Crystal; Case; Functional; Remark; Energy relative to bulk hexagonal (P-3m1) phase and free H₂O at 0 K [meV per cation]
isolated (01-11)-oriented La₂O₃ film with 6 cation layers, taken from the hexagonal P-3m1 structure; Miller indices referred to a 3.9 × 3.9 × 6.1 Å cell, 2×1 surface cell, 8 H₂O adsorbed per 55 Å² cell on each surface; LDA on r²SCAN+rVV10 geometries; not checked against measurements; -588.0